{"compound": "InGaO3", "space_group": "Cm", "system": "+1% uniaxial strain along [010]", "method": "DFT-PBE", "remark": "doubtful: it includes the strain energy of another functional's geometry", "ΔE vs. the undeformed cell [meV atom⁻¹]": -2.241}
{"compound": "InH2F", "space_group": "P4/mmm", "system": "-1.5% biaxial strain in the (001) plane, other dimensions held", "method": "DFT-PBEsol", "density of states within about 0.2 eV of the Fermi energy [states/eV per atom]": 0.066, "ΔE vs. the undeformed cell [meV atom⁻¹]": 2.888, "half-trace of the in-plane stress tensor (compression negative) [GPa]": -2.092}
{"compound": "Cd4Sn3Pb", "space_group": "I-42m", "method": "r²SCAN+SOC", "remark": "doubtful: it includes the strain energy of another functional's geometry", "formation enthalpy [eV/atom]": 0.2}
{"compound": "18R-ZnS", "expt.": "ZnS (zincblende, F-43m): formation enthalpy -206 kJ/mol, or -1.068 eV/atom (298.15 K)", "method": "DFT-PBE", "formation enthalpy [eV/atom]": -0.8}
{"compound": "LaNiInGa", "space_group": "Cmmm", "method": "DFT-PBEsol", "cell volume per atom [Å³ per atom]": 21}
{"compound": "WNbSe3Te", "space_group": "P3m1", "system": "(0001) plane strained biaxially by +1%", "method": "rev-vdW-DF2", "(0001) out-of-plane strain [%]": -0.476}
{"compound": "Mg2SbCl", "space_group": "R3m", "method": "DFT-HSE06", "calculated band gap Eg [eV]": 1.1}
{"compound": "tetragonal WSi2", "space_group": "I4/mmm", "system": "(001) plane strained biaxially by -1.6%", "method": "MACE-MPA-0 (machine-learned potential)", "frequency of the lowest Γ-point optical mode (negative values denote imaginary frequencies) [1/cm]": 261.6}
{"compound": "SiGe", "space_group": "Pmma", "system": "(100) plane strained biaxially by -1%", "method": "DFT-PBE", "frequency of the lowest Γ-point optical mode (negative values denote imaginary frequencies) [1/cm]": 95.74}
{"compound": "Na2H2OSe", "space_group": "Pm", "system": "at 4 GPa", "method": "DFT-PBE", "hole effective mass mh* harmonically averaged over directions [m_e]": 0.783}
{"compound": "Ta2O5", "space_group": "Pbam", "method": "vdW-DF2", "relative energy vs. the I4/mmm polymorph [meV atom⁻¹]": -78.25}
{"compound": "BaS", "space_group": "P63/mmc", "method": "DFT-PBE", "frequency of the lowest Γ-point optical mode (negative values denote imaginary frequencies) [1/cm]": 46.54}